A neutral tellurium vacancy (V_Te) in wurtzite MgTe (36-atom cell, Mg-rich) was studied in PBEsol+D3 (remark: doubtful: it includes the strain energy of another functional's geometry), where its ΔE_f equals 2.26 eV.

A neutral zinc vacancy (V_Zn) (14-fold site) in intermetallic ScZn12 [C2/m, no. 12] (26-atom cell, Zn-rich) was studied in PET-MAD-S 1.6 (machine-learned potential), where its ΔE_f equals 0.73 eV.

A neutral tungsten-on-molybdenum antisite defect (W_Mo) in tungsten molybdenum telluride WMoTe4 [P-6m2, no. 187] (24-atom cell, from the pure elements) was studied in SevenNet-l3i5 (machine-learned potential) (remark: doubtful: it includes the strain energy of another functional's geometry), where its ΔE_f equals 0.59 eV.

The neutral hydrogen interstitial (H_i) in magnesium zinc oxide Mg3ZnO4 [Pm-3m, no. 221] (32-atom cell, from the pure elements) was studied in DFT (PBEsol) (remark: doubtful: it includes the strain energy of another functional's geometry), where its ΔE_f equals 2.82 eV.

Within PBE+D3(BJ), a neutral fluorine vacancy (V_F) in potassium gold fluoride KAuF4 [I4/mcm, no. 140] (24-atom cell, from the pure elements) is found to have a ΔE_f of 2.94 eV.

Within DFT (PBE), a neutral nitrogen self-interstitial (N_i) in Al2NP [R3m, no. 160] (under -1.5% of biaxial strain in the (0001) plane (on the ordered crystal's own axes), 28-atom cell, from the pure elements) (remark: doubtful: it includes the strain energy of another functional's geometry) is found to have a ΔE_f of 0.16 eV.

Within RPBE+D3, a neutral germanium vacancy (V_Ge) (site 2 of 2) in GeSi2N4 [Pm, no. 6] (42-atom cell, from the pure elements) (remark: doubtful: it includes the strain energy of another functional's geometry) is found to have a ΔE_f of 8.18 eV.

A neutral oxygen vacancy (V_O) in La2O2Se [C2/m, no. 12] (under +1% of biaxial strain in the (10-10) plane, 30-atom cell, from the pure elements) was studied in MACE-MPA-0+D3(BJ) (machine-learned potential), where its ΔE_f equals 6.59 eV.